Within r2SCAN, an In atom (bonded to 6 O; 3.98 Å from the defect) at an O vacancy holding two H (charge 0; as two H on metals; the missing O was bonded to 1 In, 1 Ga and 1 Zn; nearest metals Ga at 1.7 Å, Zn at 1.8 Å, In at 2.7 Å, Zn at 2.8 Å and In at 3.5 Å) in low-density a-InGaZnO4 (ρ = 5.24 g/cm³) (remark: such values missed their lab check, which had only other elements; a learned potential made the glass) is found to have a quadrupole coupling C_Q of ¹¹⁵In of -149 MHz and a field-gradient asymmetry η of 0.48.
Within LAK on r2SCAN geometries, an In atom (bonded to 5 O at 2.09 to 2.32 Å) in amorphous In2O3 (melt-quench model no. 2, without defects) (remark: such values missed their lab check, which had only other elements; a learned potential made the glass) is found to have a quadrupole coupling C_Q of ¹¹⁵In of 237 MHz.
An In atom (bonded to 6 O; 3.81 Å from the defect) at an O vacancy holding one H (charge -1; as H on metal; the missing O was bonded to 3 In and 1 Zn; nearest metals In at 1.7 Å, In at 2.3 Å, In at 2.5 Å, In at 2.5 Å and Zn at 3.5 Å) in amorphous In-Zn oxide (In:Zn = 1:1) was studied in r2SCAN (remark: such values missed their lab check, which had only other elements; a learned potential made the glass; it may ionize in a larger cell; metals trap two of the electrons, and in HSE06 such forms are almost never as stable as charge +1), where its quadrupole coupling C_Q of ¹¹⁵In equals 230 MHz and its field-gradient asymmetry η equals 0.85.
An In atom (bonded to 5 O; 3.58 Å from the defect) at interstitial H (charge -1; as a hydroxyl; nearest metals In at 2.6 Å, Ga at 2.6 Å, Ga at 2.8 Å, In at 2.8 Å and In at 3.1 Å) in amorphous In-Ga-Zn-O (In:Ga:Zn = 10:1:1) was studied in LAK on r2SCAN geometries (remark: such values missed their lab check, which had only other elements; a learned potential made the glass; it may ionize in a larger cell; metals trap two of the electrons, and in HSE06 such forms are almost never as stable as charge +1; includes a lasting rearrangement of the glass), where its quadrupole coupling C_Q of ¹¹⁵In equals 223 MHz.
An In atom (bonded to 7 O; 3.22 Å from the defect) at interstitial H (charge -1; as H on metal; nearest metals In at 1.9 Å, In at 2.3 Å, In at 2.7 Å, In at 3.2 Å and Ga at 3.4 Å) in indium gallium oxide (amorphous, 1 In per 1 Ga) was studied in HSE06 on r2SCAN geometries (remark: such values missed their lab check, which had only other elements; a learned potential made the glass; usually not the lowest form at this charge), where its quadrupole coupling C_Q of ¹¹⁵In equals -199 MHz.
Within r2SCAN, an In atom (bonded to 6 O; 3.53 Å from the defect) at interstitial H (charge -1; as a hydroxyl; nearest metals Ga at 2.3 Å, Zn at 2.4 Å, Zn at 2.5 Å, Ga at 2.6 Å and In at 2.8 Å) in amorphous In-Ga-Zn-O (In:Ga:Zn = 1:1:2) (remark: such values missed their lab check, which had only other elements; a learned potential made the glass; metals trap two of the electrons, and in HSE06 such forms are almost never as stable as charge +1; includes a lasting rearrangement of the glass) is found to have a quadrupole coupling C_Q of ¹¹⁵In of 206 MHz and a field-gradient asymmetry η of 0.35.
An In atom (bonded to 5 O; to 6 O without the defect; 2.46 Å from the defect) at an O vacancy holding one H (charge +1; as H on metal; the missing O was bonded to 3 In and 1 Zn; nearest metals Zn at 1.7 Å, In at 2.2 Å, In at 2.5 Å, In at 2.6 Å and In at 3.4 Å) in amorphous In-Ga-Zn-O (In:Ga:Zn = 3:1:2) was studied in HSE06 on r2SCAN geometries (remark: such values missed their lab check, which had only other elements; a learned potential made the glass; includes a lasting rearrangement of the glass), where its quadrupole coupling C_Q of ¹¹⁵In equals 209 MHz.
Within r2SCAN, an In atom (bonded to 4 O at 2.05 to 2.20 Å) in amorphous In-Ga-Zn-O (In:Ga:Zn = 2:2:1) (melt-quench model no. 7, without defects) (remark: such values missed their lab check, which had only other elements; a learned potential made the glass) is found to have a quadrupole coupling C_Q of ¹¹⁵In of 300 MHz and a field-gradient asymmetry η of 0.49.
Within LAK on r2SCAN geometries, an In atom (bonded to 5 O and 1 H; to 6 O without the defect; 2.08 Å from the defect) at an O vacancy holding one H (charge +1; as H on metal; the missing O was bonded to 1 In, 1 Ga and 1 Zn; nearest metals Ga at 1.7 Å, Zn at 2.1 Å, In at 2.1 Å, In at 3.6 Å and In at 3.8 Å) in amorphous In-Ga-Zn oxide (In:Ga:Zn = 2:1:1) (remark: such values missed their lab check, which had only other elements; a learned potential made the glass) is found to have a quadrupole coupling C_Q of ¹¹⁵In of -252 MHz.
Within r2SCAN, an In atom (bonded to 5 O; 3.74 Å from the defect) at interstitial H (charge +1; as a hydroxyl; nearest metals Ga at 2.5 Å, Ga at 2.5 Å, Ga at 2.7 Å, Ga at 2.8 Å and Ga at 3.1 Å) in indium gallium oxide (amorphous, 1 In per 5 Ga) (remark: such values missed their lab check, which had only other elements; a learned potential made the glass) is found to have a quadrupole coupling C_Q of ¹¹⁵In of -323 MHz and a field-gradient asymmetry η of 0.86.
An In atom (bonded to 6 O at 2.13 to 2.39 Å) in amorphous In-Ga-Zn-O (In:Ga:Zn = 5:1:3) (melt-quench model no. 2, without defects) was studied in LAK on r2SCAN geometries (remark: such values missed their lab check, which had only other elements; a learned potential made the glass), where its quadrupole coupling C_Q of ¹¹⁵In equals -136 MHz.
An In atom (bonded to 5 O; 3.50 Å from the defect) at interstitial H (charge -1; as H on metal; nearest metals In at 1.9 Å, In at 2.0 Å, In at 2.2 Å, In at 3.2 Å and Zn at 3.3 Å) in indium zinc oxide (amorphous, 5 In per 1 Zn) was studied in HSE06 on r2SCAN geometries (remark: such values missed their lab check, which had only other elements; a learned potential made the glass; usually not the lowest form at this charge), where its quadrupole coupling C_Q of ¹¹⁵In equals -338 MHz.
Within r2SCAN with semicore states, an In atom (bonded to 5 O at 2.09 to 2.31 Å) in amorphous In-Ga-Zn oxide (In:Ga:Zn = 5:1:6) (defect-free, quenched sample 2) (remark: such values missed their lab check, which had only other elements; a learned potential made the glass) is found to have a quadrupole coupling C_Q of ¹¹⁵In of 379 MHz.
Within LAK on r2SCAN geometries, an In atom (bonded to 5 O; 3.85 Å from the defect) at interstitial H (charge -1; as H on metal; nearest metals In at 1.9 Å, In at 2.1 Å, In at 2.9 Å, In at 3.0 Å and Zn at 3.4 Å) in amorphous In-Ga-Zn-O (In:Ga:Zn = 4:1:1) (remark: such values missed their lab check, which had only other elements; a learned potential made the glass; usually not the lowest form at this charge) is found to have a quadrupole coupling C_Q of ¹¹⁵In of -138 MHz.
Within LAK on r2SCAN geometries, an In atom (bonded to 6 O; to 5 O without the defect; 1.95 Å from the defect) at an O vacancy (charge +2; the missing O was bonded to 2 In and 2 Zn; nearest metals In at 2.0 Å, Zn at 2.3 Å, Zn at 2.3 Å, In at 3.0 Å and Zn at 3.4 Å) in amorphous In-Ga-Zn oxide (In:Ga:Zn = 3:1:1) (remark: such values missed their lab check, which had only other elements; a learned potential made the glass; includes a lasting rearrangement of the glass) is found to have a quadrupole coupling C_Q of ¹¹⁵In of -283 MHz.
An In atom (bonded to 5 O; to 6 O without the defect; 2.29 Å from the defect) at an O vacancy holding one H (charge -1; as H on metal; the missing O was bonded to 3 In and 1 Ga; nearest metals Ga at 1.6 Å, In at 1.7 Å, In at 2.3 Å, In at 2.5 Å and Ga at 3.7 Å) in amorphous In-Ga-Zn-O (In:Ga:Zn = 3:2:1) was studied in r2SCAN (remark: such values missed their lab check, which had only other elements; a learned potential made the glass; it may ionize in a larger cell; metals trap two of the electrons, and in HSE06 such forms are almost never as stable as charge +1), where its quadrupole coupling C_Q of ¹¹⁵In equals -210 MHz and its field-gradient asymmetry η equals 0.27.
Within HSE06 on r2SCAN geometries, an In atom (bonded to 6 O; 2.76 Å from the defect) at an O vacancy holding two H (charge 0; as two H on metals; the missing O was bonded to 1 In and 2 Ga; nearest metals Ga at 1.9 Å, Ga at 2.0 Å, In at 2.3 Å, In at 3.2 Å and Ga at 3.2 Å) in indium gallium oxide (amorphous, 3 In per 1 Ga) (remark: such values missed their lab check, which had only other elements; a learned potential made the glass) is found to have a quadrupole coupling C_Q of ¹¹⁵In of -213 MHz.